HSEsol predicts that SrCu2GeSe4 (space group No. 40) has a theoretical least direct gap of 1.93 eV, a theoretical band gap with spin-orbit coupling of 1.80 eV, a density of 5.40 g/cm³ and an energy above competing phases of -13 meV/atom. Experimentally, it has a density of 5.279 g/cm³ (orthorhombic, single crystal, from X-ray cell).